DFT results

F-substituted TiO2-terminated tetragonal SrTiO3(001), initially bare, with 9.9 O per nm² each swapped for 2 F, reaction O(surface) + F2(g) → 2 F(surface) + 1/2 O2(g), periodic surface cell, 1.21 nm² in area by RPBE//r2SCAN+rVV10 (remark: not checked against measurements; a rebuilt layer, which a real surface needn't reach; the slab may be too thin) -> mean ΔE_rxn from zero up to this coverage -5.02 eV
H-terminated Ge(100)-(2×1) (one H on each dimer atom) after adsorption of 6.3 O per nm², reaction 1/2 O2(g) → O(surface), periodic surface cell, 1.28 nm² in area by HSE06//r2SCAN+rVV10 (remark: r2SCAN+rVV10 missed its lab check on metals; a rebuilt layer, which a real surface needn't reach) -> mean ΔE_rxn from zero up to this coverage -2.58 eV, coverage-averaged reaction energy, 3.1 nm⁻² → this coverage -2.59 eV